Calculated properties

Within r2SCAN+rVV10, C2H12CuN8O8 (space group C2/c) is found to have an opposite-spin valence band edge below the VBM of 0.63 eV and a fully spin-polarised energy range at the bottom of the conduction band of 0.05 eV.

Zr2Al3 (space group P4/m) was studied in r2SCAN, where its single-crystal elastic constant C16 equals -0.7 GPa.